DFT results

Within r²SCAN, Li2CdGe3 (space group P3m1) is found to have a volume of 19 Å^3/atom.
RuV$_{2}$O$_{7}$ (space group C2/m, no. 12) was studied in r²SCAN+rVV10, where its mass density equals 3.87 g/cm^3, its E$_{compound}$ − E$_{competing}$ phases equals 24 meV per atom and its cohesive energy of the solid equals 5.75 eV/atom.